HSE06 gives F5KNaORbTi (space group Imm2) a softest optical mode frequency at q = 0 (negative if unstable) of 44.11 1/cm. MACE-MPA-0 (machine-learned potential) predicts that Fe4HfPd (space group F-43m) (under +2.25% shear between [110] and [001]) has a softest optical mode frequency at q = 0 (negative if unstable) of 117.9 1/cm. optB88-vdW predicts that AsNbZr (space group I4/mmm) (+1.6% isotropic strain within the (001) plane) has a softest optical mode frequency at q = 0 (negative if unstable) of 99.23 1/cm. r2SCAN gives AgCl3 (space group R-3m) (remark: doubtful: two programs disagree under PBEsol) a softest optical mode frequency at q = 0 (negative if unstable) of -40.50 1/cm. HISS gives Cu2InAlS4 (space group I-42m) (-3% uniaxial strain along [001]) a softest optical mode frequency at q = 0 (negative if unstable) of 79.92 1/cm. PET-OMAD-S (machine-learned potential) predicts that CuPSSi (space group R3m) has a softest optical mode frequency at q = 0 (negative if unstable) of 85.17 1/cm, a mean phonon thermal conductivity κ_ph at a temperature of 300 K of 17.19 W/mK, a κ_L (⊥ c, 300 K) of 18.55 W/mK, a κ_L along the c axis at 300 K of 14.46 W/mK and a Tr(κ_L)/3 at 300 K with zero isotopic mass variance of 17.39 W/mK. r2SCAN predicts that CaAlGa3O7 (space group P1) (+2% uniaxial strain along [010]) has a softest optical mode frequency at q = 0 (negative if unstable) of 86.17 1/cm. GFN1-xTB (tight binding) gives 3R-molybdenum(IV) selenide (under uniaxial strain of +1.5% in the [11-20] direction) a softest optical mode frequency at q = 0 (negative if unstable) of 128.3 1/cm. PBEsol gives GaPPt5 (space group P4/mmm) (under uniaxial strain of -4.5% in the [110] direction, other dimensions fixed) a softest optical mode frequency at q = 0 (negative if unstable) of 66.13 1/cm. r2SCAN predicts that CsBeBrCl2 (space group Cc) (+2.4% uniaxial strain along [100], other dimensions held) has a softest optical mode frequency at q = 0 (negative if unstable) of 35.19 1/cm, a ⟨ε_∞⟩ of 2.516 and an isotropically averaged refractive index n(λ → ∞) of 1.586. rVV10 predicts that O9Se4 (space group R-3) has a softest optical mode frequency at q = 0 (negative if unstable) of 49.72 1/cm. rVV10 predicts that AlBr6Rh (space group C2) (keeping the RhAlCl6 lattice) has a softest optical mode frequency at q = 0 (negative if unstable) of 81.73 1/cm.